Within DFT-r2SCAN, Al2ScSn (No. 123) is found to have a resistivity times mean free path, ρλ (along c) of 8.129 10⁻¹⁶ Ω m².

Within DFT-PBEsol, Zn2TiPbO6 (No. 146) is found to have a lowest optical phonon at the zone centre (negative if imaginary) of 96.16 cm⁻¹, a mean electronic relative permittivity of 6.739 and a long-wavelength refractive index (mean over directions) of 2.596.

Na2Li2Ca4SbAsP2 (Pm) was studied in DFT-PBEsol, where its static permittivity equals 11.3.

AgInTe2 (I-42d) (+1.5% uniaxial strain along [110]) was studied in DFT-PBEsol, where its energy relative to the unstrained cell equals 0.922 meV/atom and its uniaxial stress, positive in tension equals 0.597 GPa.

InBiO2 (No. 166) was studied in DFT-r2SCAN, where its lattice constant a equals 3.352 Å, its lattice constant c equals 20.72 Å, its density equals 8.789 g/cm³ and its mean distance to the nearest neighbour equals 2.255 Å.

Within DFT-r2SCAN, ordered Cd0.75Zn0.25Se0.75Te0.25 (No. 8) (uniaxial strain ∥ [100]: -1.5%) is found to have a volume of 28.6 Å³/atom.

Within DFT-HSE06, CoSnCl5F (No. 1) (at p = 1 GPa) is found to have a largest spin moment on one atom of 2.689 μB.

Hf3TaAl2C2 (No. 156) was studied in PET-MAD-S 1.6 (machine-learned potential), where its shear modulus (Hill average) equals 113.1 GPa, its Young's modulus (Hill average) equals 267.5 GPa, its elastic constant C11 equals 289.0 GPa, its elastic constant C12 equals 53.80 GPa, its elastic constant C13 equals 81.91 GPa and its elastic constant C33 equals 250.6 GPa.

W6RuCo (No. 200) was studied in PET-OMat-S (machine-learned potential), where its energy of formation equals 0.14 eV/atom.

Within r2SCAN+rVV10, Zr3S2SeTe3 (Cm) (at 6 GPa) is found to have a density of states within about 0.2 eV of the Fermi level of 0.432 states/eV per atom.

Ga2AsPS6Se2 (P1) was studied in DFT-PBEsol, where its static permittivity equals 10.3.

Ti2Zn (No. 189) was studied in DFT-HSE06 (remark: doubtful: it relaxed to a cell whose proportions differ from the given one's by over 8%), where its energy of formation equals 0.05 eV/atom.

Within DFT-PBEsol, Sc2SiO5 (scandium oxyorthosilicate) (No. 36) is found to have a density of 3.613 g/cm³, a mean distance to the nearest neighbour of 1.824 Å, a lattice constant a of 14.10 Å, a lattice constant b of 4.987 Å, a lattice constant c of 5.178 Å and a mean distance from the Sc site to its 6 nearest neighbours of 2.110 Å. As measured, Sc2SiO5 (C2/c) has a density of 3.49 g/cm³.

Within DFT-HSE06, NaAgGa2Te4 (No. 82) (-1.5% biaxial strain parallel to (001)) (remark: without LO-TO splitting) is found to have a top optical phonon of 207 cm-1.

ordered Mg0.5Zn0.5O (No. 160) (uniaxial strain ∥ [11-20]: -3%) was studied in DFT-PBEsol, where its volume equals 11.7 Å³/atom.

TaPt5 (No. 65) was studied in r2SCAN+rVV10, where its volume equals 15.4 Å³/atom.

Within PET-OMat-S+D3(BJ) (machine-learned potential), CdCu2GeTeSe3 (No. 8) is found to have an energy of formation of -0.23 eV/atom.

KNaSbH (No. 156) was studied in DFT-HSE06, where its theoretical band gap equals 1.45 eV.

CdBe4Te5 (No. 119) was studied in DFT-r2SCAN, where its volume equals 24.9 Å³/atom.

AgHg2GaS4 (I-42m) (+1% biaxial strain in the (001) plane) was studied in PET-OMat-S (machine-learned potential), where its lowest optical phonon at the zone centre (negative if imaginary) equals 28.49 cm⁻¹.

LiBaAs (No. 187) was studied in DFT-PBEsol, where its theoretical smallest direct gap equals 0.526 eV.

Within WC, Ba2Sn (No. 139) is found to have a theoretical band gap of 0.00 eV.

Within DFT-r2SCAN, ZrAuZn4 (No. 191) is found to have a lattice constant a of 4.283 Å, a lattice constant c of 6.026 Å, a density of 9.534 g/cm³ and a mean distance to the nearest neighbour of 2.614 Å.

Within HSE06+D3(BJ), HfSnPt2Se8 (No. 10) (uniaxial strain ∥ [100]: +2.4%) is found to have a theoretical band gap of 0.37 eV.

ordered YTiSn0.75Ge0.25 (No. 107) was studied in DFT-r2SCAN (remark: doubtful), where its volume equals 23.4 Å³/atom.

RhPt2Zn (No. 119) was studied in TM, where its density of states within about 0.2 eV of the Fermi level equals 1.235 states/eV per atom and its mean Fermi velocity equals 2.136 10⁵ m/s.

Within DFT-HSE06, Zn3TeS2 (No. 24) is found to have a theoretical band gap of 1.99 eV.

Within r2SCAN+D3(BJ), Al2Te2S (No. 1) (remark: doubtful) is found to have a hole mass (harmonic mean over directions) of 0.792 m_e.

Within Hartree-Fock, LiAgGa2Te4 (I-4) (+3.6% uniaxial strain along [110]) is found to have a theoretical band gap of 7.36 eV.

Within DFT-HSE06, CsMgAgS2 (Cmme) is found to have a lowest optical phonon at the zone centre (negative if imaginary) of 26.30 cm⁻¹.

Within DFT (LDA), KScCdF6 (P312) is found to have an energy of formation of -3.26 eV/atom.

Within DFT-r2SCAN, In2BP3 (No. 119) (uniaxial strain ∥ [001]: +3%) (remark: without LO-TO splitting) is found to have a top optical phonon of 609 cm-1.